scheelite lutetium orthovanadate, ε_[100] = +0.8%, uniaxial
functional: PET-OMat-S (machine-learned potential)
energy relative to the unstrained cell: 0.373 meV/atom
uniaxial stress, positive in tension: 1.299 GPa